Q: What does LDA on r2SCAN+rVV10 geometries give for a free-standing (100) film of 6 cation layers cut from polar orthorhombic (Pca21) ZrO2 (polar axis c, 1×2 cell, bare, doped with 2 In for Zr and 1 O vacancy per 51 Å² cell, dopants in the middle layers) (remark: not checked against measurements; the doped film is only metastable; includes a rearrangement of a face)?
A: The incorporation energy per In dopant from C-type In2O3, with monoclinic ZrO2 as by-product is 0.782 eV per In and the unsigned change in vacuum-level step relative to the undoped film is 0.21 eV.

Q: What does PBEsol on r2SCAN+rVV10 geometries give for an isolated slab with 6 metal-atom layers built from bulk ferroelectric Pca21 Hf0.5Zr0.5O2 in the (100) orientation (P along the c axis, layer-ordered Hf/Zr with one cation species per plane, (1×2) in-plane cell, bare surfaces, 2 In on Hf sites and 1 O vacancy per 51 Å², dopants at the film centre) (remark: not checked against measurements; the doped film is only metastable; includes a rearrangement of a face)?
A: The incorporation energy per In dopant from C-type In2O3, with monoclinic HfO2 as by-product is 0.745 eV per In.

Task: estimate the LDA on r2SCAN+rVV10 geometries result for an isolated slab with 6 metal-atom layers built from bulk ferroelectric Pca21 HfO2 in the (100) orientation (polarization axis c, 1×2 in-plane supercell, no surface passivation, 2 Hf replaced by In plus 1 O vacancy per 51 Å², substitution one cation layer below the outermost) (remark: not checked against measurements).
Answer: incorporation energy per In dopant from C-type In2O3, with monoclinic HfO2 as by-product 0.642 eV per In and E_vac offset change vs. undoped film (dopant-side face − far face) -0.33 eV

Task: estimate the PBEsol on r2SCAN+rVV10 geometries result for an unsupported (110) slab of rutile SnO2 (space group P42/mnm) containing 6 cation layers (In-doped on Sn sites in a 2×1 cell, 2 In and 1 O vacancy per 43 Å² cell, bare, dopants in the outermost cation layer) (remark: not checked against measurements).
Answer: solution energy (taking up bixbyite In2O3 and giving off rutile SnO2) 0.076 eV per In and E_vac offset change vs. undoped film (dopant-side face − far face) -0.73 eV